Q: What does LAK on r2SCAN geometries give for an O atom (bonded to 2 Ga and 1 Zn; 3.63 Å from the defect) at interstitial H (charge -1; as a hydroxyl; nearest metals Ga at 2.5 Å, Ga at 2.7 Å, In at 2.8 Å, Ga at 3.2 Å and Zn at 3.2 Å) in amorphous InGaZnO4 (remark: such values missed their lab check; a learned potential made the glass; it may ionize in a larger cell; metals trap two of the electrons, and in HSE06 such forms are almost never as stable as charge +1; includes a lasting rearrangement of the glass)?
A: The ¹⁷O QCC (C_Q) is 3.44 MHz.